Calculated properties

compound; case; theory; remark; result
non-crystalline In–Ga–Zn oxide with [In]:[Ga]:[Zn] = 2:3:1; O atom (bonded to 1 In and 2 Ga at 1.85 to 2.19 Å), sample 3, generated by quenching, no defect introduced; r2SCAN meta-GGA; "such values missed their lab check; a learned potential made the glass"; "quadrupole coupling C_Q of ¹⁷O 5.76 MHz; field-gradient asymmetry η 0.44"
amorphous In-Ga-Zn oxide (In:Ga:Zn = 2:1:2); "O atom (of a hydroxyl; neighbours Ga at 1.98 Å (which has 4 O), In at 2.24 Å (5 O), In at 2.31 Å (6 O); H at 1.031 Å; 1.03 Å from the defect) at interstitial H (charge +1; as a hydroxyl; nearest metals In at 2.6 Å, In at 2.7 Å, Ga at 2.7 Å, In at 2.8 Å and In at 3.0 Å)"; LAK on r2SCAN geometries; "such values missed their lab check; a learned potential made the glass; the sign means little, as η is near 1"; "quadrupole coupling C_Q of ¹⁷O -3.11 MHz; field-gradient asymmetry η 0.81"
gallium zinc oxide (amorphous, 5 Ga per 1 Zn); "O atom (of a hydroxyl; neighbours Ga at 1.92 Å (which has 5 O), Zn at 2.04 Å (5 O); H at 0.963 Å; 0.96 Å from the defect) at interstitial H (charge -1; as a hydroxyl; nearest metals Zn at 2.5 Å, Ga at 2.5 Å, Ga at 2.5 Å, Ga at 2.6 Å and Ga at 2.8 Å)"; HSE06 on r2SCAN geometries; "such values missed their lab check; a learned potential made the glass; metals trap two of the electrons; includes a lasting rearrangement of the glass"; "quadrupole coupling C_Q of ¹⁷O -7.35 MHz; field-gradient asymmetry η 0.84"
amorphous form of Ga₂O₃; "O atom (bonded to 3 Ga; 3.69 Å from the defect) at interstitial H (charge -1; as a hydroxyl; nearest metals Ga at 2.5 Å, Ga at 2.5 Å, Ga at 2.7 Å, Ga at 2.9 Å and Ga at 3.1 Å)"; r2SCAN meta-GGA; "such values missed their lab check; a learned potential made the glass; metals trap two of the electrons"; "quadrupole coupling C_Q of ¹⁷O 5.63 MHz; field-gradient asymmetry η 0.32"
indium gallium oxide (amorphous, 1 In per 2 Ga); O atom (bonded to 1 In and 2 Ga at 1.82 to 2.12 Å) (the lower in coupling of 2 such), sample 6, generated by quenching, no defect introduced; HSE06 on r2SCAN geometries; "such values missed their lab check; a learned potential made the glass"; quadrupole coupling C_Q of ¹⁷O 5.22 MHz
non-crystalline In–Ga–Zn oxide with [In]:[Ga]:[Zn] = 1:2:1; O atom (bonded to 2 In and 1 Ga at 1.86 to 2.09 Å), sample 8, generated by quenching, no defect introduced; r2SCAN meta-GGA; "such values missed their lab check; a learned potential made the glass; the sign means little, as η is near 1"; "quadrupole coupling C_Q of ¹⁷O 4.79 MHz; field-gradient asymmetry η 0.97"
non-crystalline In–Ga–Zn oxide with [In]:[Ga]:[Zn] = 5:1:6; "O atom (bonded to 1 Ga and 2 Zn; to 1 In, 1 Ga and 1 Zn without the defect; 2.75 Å from the defect) at an O vacancy holding one H (charge -1; as H on metal; the missing O was bonded to 2 In and 2 Zn; nearest metals Zn at 1.8 Å, In at 1.9 Å, In at 1.9 Å, Zn at 2.5 Å and Zn at 3.1 Å)"; HSE06 on r2SCAN geometries; "such values missed their lab check; a learned potential made the glass; the structure isn't a minimum in HSE06; metals trap two of the electrons, and in HSE06 such forms are almost never as stable as charge +1"; quadrupole coupling C_Q of ¹⁷O 2.60 MHz
non-crystalline In–Ga–Zn oxide with [In]:[Ga]:[Zn] = 1:4:1; "O atom (of a hydroxyl; neighbours Ga at 1.94 Å (which has 5 O), In at 2.36 Å (6 O); H at 0.968 Å; 0.97 Å from the defect) at interstitial H (charge -1; as a hydroxyl; nearest metals Ga at 2.4 Å, Ga at 2.7 Å, In at 2.8 Å, In at 3.0 Å and Ga at 3.1 Å)"; LAK on r2SCAN geometries; "such values missed their lab check; a learned potential made the glass; metals trap two of the electrons, and in HSE06 such forms are almost never as stable as charge +1; the sign means little, as η is near 1"; "quadrupole coupling C_Q of ¹⁷O 7.18 MHz; field-gradient asymmetry η 0.95"
amorphous In-Zn oxide (In:Zn = 1:2); "O atom (bonded to 2 In and 2 Zn; 2.30 Å from the defect) at an O vacancy holding two H (charge +2; as one H on metal and a hydroxyl; the missing O was bonded to 2 In and 2 Zn; nearest metals Zn at 1.9 Å, In at 2.4 Å, Zn at 2.7 Å, In at 2.7 Å and Zn at 3.1 Å)"; HSE06 on r2SCAN geometries; "such values missed their lab check; a learned potential made the glass"; quadrupole coupling C_Q of ¹⁷O -1.72 MHz
gallium zinc oxide (amorphous, 1 Ga per 5 Zn); O atom (bonded to 4 Zn at 1.91 to 1.99 Å), sample 5, generated by quenching, no defect introduced; HSE06 on r2SCAN geometries; "such values missed their lab check; a learned potential made the glass"; quadrupole coupling C_Q of ¹⁷O -2.62 MHz
indium zinc oxide (amorphous, 2 In per 1 Zn); "O atom (bonded to 3 In and 1 Zn; 2.61 Å from the defect) at interstitial H (charge -1; as H on metal; nearest metals Zn at 1.7 Å, In at 2.1 Å, In at 2.2 Å, In at 3.0 Å and In at 3.0 Å)"; HSE06 on r2SCAN geometries; "such values missed their lab check; a learned potential made the glass; usually not the lowest form at this charge"; quadrupole coupling C_Q of ¹⁷O -3.27 MHz
non-crystalline In–Ga–Zn oxide with [In]:[Ga]:[Zn] = 1:3:6; "O atom (bonded to 1 In, 2 Ga and 1 Zn; 2.73 Å from the defect) at an O vacancy (charge +2; the missing O was bonded to 1 Ga and 2 Zn; nearest metals Zn at 2.3 Å, Zn at 2.4 Å, Ga at 2.5 Å, Zn at 2.9 Å and Ga at 3.0 Å)"; HSE06 on r2SCAN geometries; "such values missed their lab check; a learned potential made the glass"; quadrupole coupling C_Q of ¹⁷O 1.88 MHz
gallium zinc oxide (amorphous, 2 Ga per 1 Zn); "O atom (bonded to 2 Ga and 1 Zn; to 3 Ga and 1 Zn without the defect; 2.64 Å from the defect) at an O vacancy (charge +2; the missing O was bonded to 2 Ga and 2 Zn; nearest metals Ga at 2.2 Å, Zn at 2.4 Å, Ga at 2.4 Å, Zn at 2.7 Å and Zn at 2.8 Å)"; LAK on r2SCAN geometries; "such values missed their lab check; a learned potential made the glass"; quadrupole coupling C_Q of ¹⁷O 5.12 MHz
non-crystalline In–Ga–Zn oxide with [In]:[Ga]:[Zn] = 2:1:3; "O atom (bonded to 1 In, 1 Ga and 1 Zn; 2.72 Å from the defect) at interstitial H (charge -1; as H on metal; nearest metals Zn at 1.7 Å, Zn at 1.8 Å, Zn at 1.9 Å, Ga at 3.5 Å and In at 3.5 Å)"; HSE06 on r2SCAN geometries; "such values missed their lab check; a learned potential made the glass; usually not the lowest form at this charge; includes a lasting rearrangement of the glass"; quadrupole coupling C_Q of ¹⁷O 5.99 MHz
amorphous In-Zn oxide (In:Zn = 5:1); "O atom (bonded to 4 In; 3.60 Å from the defect) at an O vacancy (charge 0; the missing O was bonded to 3 In; nearest metals In at 1.5 Å, In at 1.9 Å, In at 2.7 Å, In at 2.8 Å and Zn at 2.9 Å)"; HSE06 on r2SCAN geometries; "such values missed their lab check; a learned potential made the glass"; quadrupole coupling C_Q of ¹⁷O 2.25 MHz
amorphous In-Ga oxide (In:Ga = 1:5); "O atom (bonded to 1 In and 2 Ga; to 1 In and 3 Ga without the defect; 3.29 Å from the defect) at an O vacancy (charge 0; the missing O was bonded to 3 Ga; nearest metals Ga at 1.9 Å, Ga at 2.2 Å, Ga at 2.4 Å, Ga at 2.6 Å and Ga at 3.9 Å)"; r2SCAN meta-GGA; "such values missed their lab check; a learned potential made the glass"; "quadrupole coupling C_Q of ¹⁷O 3.68 MHz; field-gradient asymmetry η 0.72"
amorphous In-Ga-Zn oxide (In:Ga:Zn = 3:2:1); "O atom (bonded to 2 In and 2 Zn; to 3 In and 2 Zn without the defect; 2.58 Å from the defect) at an O vacancy holding two H (charge +2; as one H on metal and a hydroxyl; the missing O was bonded to 1 In, 1 Ga and 1 Zn; nearest metals Zn at 1.9 Å, Ga at 1.9 Å, In at 2.3 Å, Ga at 3.3 Å and In at 3.7 Å)"; r2SCAN meta-GGA; "such values missed their lab check; a learned potential made the glass"; "quadrupole coupling C_Q of ¹⁷O -1.35 MHz; field-gradient asymmetry η 0.68"
amorphous In-Ga oxide (In:Ga = 2:1); "O atom (bonded to 3 In and 1 Ga; 2.72 Å from the defect) at an O vacancy (charge +2; the missing O was bonded to 3 In; nearest metals In at 2.2 Å, In at 2.3 Å, In at 2.5 Å, In at 3.4 Å and In at 3.4 Å)"; HSE06 on r2SCAN geometries; "such values missed their lab check; a learned potential made the glass"; quadrupole coupling C_Q of ¹⁷O -2.70 MHz
gallium zinc oxide (amorphous, 1 Ga per 2 Zn); "O atom (bonded to 1 Ga and 2 Zn; 2.55 Å from the defect) at an O vacancy holding one H (charge -1; as H on metal; the missing O was bonded to 3 Ga; nearest metals Ga at 1.5 Å, Ga at 1.9 Å, Ga at 2.0 Å, Zn at 2.5 Å and Zn at 3.4 Å)"; r2SCAN meta-GGA; "such values missed their lab check; a learned potential made the glass; it may ionize in a larger cell; metals trap two of the electrons, and in HSE06 such forms are almost never as stable as charge +1"; "quadrupole coupling C_Q of ¹⁷O 4.97 MHz; field-gradient asymmetry η 0.56"
indium gallium oxide (amorphous, 3 In per 1 Ga); O atom (bonded to 2 In and 1 Ga at 1.80 to 2.30 Å), sample 5, generated by quenching, no defect introduced; r2SCAN meta-GGA; "such values missed their lab check; a learned potential made the glass"; "quadrupole coupling C_Q of ¹⁷O 4.20 MHz; field-gradient asymmetry η 0.74"
indium gallium oxide (amorphous, 1 In per 1 Ga); O atom (bonded to 2 In and 1 Ga at 1.77 to 2.15 Å), sample 5, generated by quenching, no defect introduced; HSE06 on r2SCAN geometries; "such values missed their lab check; a learned potential made the glass"; quadrupole coupling C_Q of ¹⁷O 5.83 MHz
non-crystalline In–Ga–Zn oxide with [In]:[Ga]:[Zn] = 2:1:1; "O atom (bonded to 2 Ga and 2 Zn; 2.82 Å from the defect) at an O vacancy with one H 3.1 Å away (charge -1; as H on metal; the missing O was bonded to 1 Ga and 2 Zn; the metals nearest to the vacant site are Zn at 1.6 Å, Ga at 1.6 Å, Zn at 2.2 Å, Zn at 2.6 Å and In at 3.3 Å)"; HSE06 on r2SCAN geometries; "such values missed their lab check; a learned potential made the glass; the structure isn't a minimum in HSE06; it may ionize in a larger cell; metals trap two of the electrons, and in HSE06 such forms are almost never as stable as charge +1"; quadrupole coupling C_Q of ¹⁷O 2.10 MHz
non-crystalline In–Ga–Zn oxide with [In]:[Ga]:[Zn] = 3:1:1; "O atom (of a hydroxyl; neighbours Ga at 1.88 Å (which has 4 O), Ga at 2.02 Å (5 O); H at 0.975 Å; 0.97 Å from the defect) at interstitial H (charge -1; as a hydroxyl; nearest metals Ga at 2.4 Å, Ga at 2.4 Å, In at 3.0 Å, In at 3.0 Å and Zn at 3.3 Å)"; r2SCAN meta-GGA; "such values missed their lab check; a learned potential made the glass; metals trap two of the electrons, and in HSE06 such forms are almost never as stable as charge +1; includes a lasting rearrangement of the glass; the sign means little, as η is near 1"; "quadrupole coupling C_Q of ¹⁷O 6.68 MHz; field-gradient asymmetry η 0.84"
non-crystalline In–Ga–Zn oxide with [In]:[Ga]:[Zn] = 4:1:1; "O atom (bonded to 3 In; 3.47 Å from the defect) at interstitial H (charge +1; as a hydroxyl; nearest metals Zn at 2.5 Å, In at 2.6 Å, In at 2.6 Å, In at 3.3 Å and Zn at 3.4 Å)"; HSE06 on r2SCAN geometries; "such values missed their lab check; a learned potential made the glass"; quadrupole coupling C_Q of ¹⁷O 5.62 MHz